According to optB88-vdW, SrLaCuSe3 in P21/m (remark: doubtful: it includes the strain energy of another functional's geometry) has a formation energy per atom of -1.69 eV/atom. At the DFT-PBEsol level, a neutral Sn vacancy in Ti3SnN in Cmcm (30-atom cell) shows a mean density of states in a window of roughly ±0.4 eV centred on E<sub>F</sub> of 0.706 states/eV per atom. At the DFT-PBEsol level, Ag<sub>2</sub>CdSiS<sub>3</sub>Se in Cm, #8 shows a lowest optical-branch frequency at the BZ center (negative for an imaginary mode) of 33.95 1/cm. According to DFT-r2SCAN, the (0 0 1) face of SrNiO<sub>3</sub> in Pnma, #62 (5.3 Å film) has a VBM depth below vacuum of 5.53 eV. According to DFT-r2SCAN, a neutral Mn antisite on the Au site (site 2 of 3) in MnAu<sub>7</sub> in I4/mmm, #139 (32-atom cell, Au-rich) (remark: doubtful: it includes the strain energy of another functional's geometry) has a defect formation energy of -0.12 eV. At the DFT-r2SCAN level, the (001) surface of WHg2TlF6 in Immm (9.7 Å film) shows a work function Φ of 3.96 eV. At the DFT-r2SCAN level, Ge replacing B in AlBN<sub>2</sub> in P3m1, #156 (1 in 9) shows a calculated largest E<sub>g</sub> near the Fermi energy of 2.057 eV and a calculated E<sub>LUMO</sub> − E<sub>HOMO</sub> of 0.714 eV. According to DFT-PBEsol, the (010) surface of Lu2Zr2O7 in C2/m (9.2 Å film) has an electron affinity χ of 2.62 eV. According to DFT-HSE06, the (100) surface of TiAlN in I-4m2 (6.2 Å film) (remark: doubtful: it includes the strain energy of another functional's geometry) has a surface formation energy of 1.13 J/m^2. According to DFT-HSE06, the (1 0 0) face of MgLaNO in Pca2<sub>1</sub>, #29 (5.7 Å film) has a surface formation energy of 0.70 J/m^2. According to PET-OMat-S (machine-learned potential), Mg replacing Sc (next to 12 Al, 3 La and 1 Sc) in LaSc<sub>3</sub>Al<sub>8</sub> in Cm, #8 (1 in 9) has a substitution energy E<sub>sub</sub> of 1.00 eV. At the rMS-RPBEl level, Fe<sub>2</sub>PdB<sub>2</sub> in P4/mbm, #127 shows a mean density of states in a window of roughly ±0.4 eV centred on E<sub>F</sub> of 0.567 states/eV per atom, a spin polarization around the Fermi energy of -28.61 % and a maximum local spin moment of 2.236 μB. According to DFT-r2SCAN, KNa7O4 in Imm2 has a conduction-band effective mass of 0.36 mₑ. According to DFT-r2SCAN, TaV3Mn2Os2 in I4mm has a theoretical density of 12.87 g cm⁻³, an average distance from each atom to its closest neighbor of 2.537 Å, an a of 4.206 Å, a unit-cell edge length c of 12.02 Å, an average nearest-neighbor distance around Ta (CN = 14) of 2.777 Å and an average nearest-neighbor distance around V (CN = 14) of 2.750 Å. At the BLYP level, neutral interstitial O in HfPt<sub>8</sub> in I4/mmm, #139 (27-atom cell) shows a mean density of states in a window of roughly ±0.4 eV centred on E<sub>F</sub> of 0.882 states/eV per atom. At the DFT-r2SCAN level, the (110) surface of Pt5PdZn4 in P4/mmm (7.9 Å film) shows a surface formation energy of 1.79 J/m^2. According to TM, Hf replacing Sc in Sc<sub>2</sub>NbPt<sub>9</sub> in P4/mmm, #123 (1 in 4) has a mean density of states in a window of roughly ±0.4 eV centred on E<sub>F</sub> of 0.327 states/eV per atom. At the DFT-PBEsol level, HfFe6Ge4Si2 in P6/mmm (remark: doubtful) shows an a of 4.906 Å and a unit-cell edge length c of 7.842 Å. At the DFT-PBEsol level, Pb replacing Mn (site 2 of 2) in CrMn<sub>3</sub>S<sub>6</sub> in R-3, #148 (1 in 9) shows a mean density of states in a window of roughly ±0.4 eV centred on E<sub>F</sub> of 0.684 states/eV per atom, a spin polarization around the Fermi energy of -24.77 %, a total magnetic moment per cell of 13.13 μB and a maximum local spin moment of 2.594 μB. At the DFT-HSE06 level, a (11-20) film of La2PtPd (about 8 Å thick ({110} on the underlying cubic axes), with Gd for the outermost La) shows a maximum local spin moment of 7.146 μB. At the DFT-PBEsol level, Y4ScSb5 in I4/m shows a calculated VBM–CBM gap of 0.00 eV. At the DFT-HSE06 level, a film with its surfaces parallel to the (001) planes of ScZnIn<sub>2</sub> (about 7 Å thick ({0001} on the underlying hexagonal axes)) shows a work function Φ of 3.90 eV. At the SevenNet-0 (machine-learned potential) level, Co<sub>3</sub>Si<sub>3</sub>Ge in Cm, #8 shows a mean atomic volume of 13.0 Å³ per atom. According to SCAN+rVV10, DyCd<sub>2</sub> in P6/mmm, #191 (remark: doubtful: it includes the strain energy of another functional's geometry) has a formation energy per atom of -0.44 eV/atom.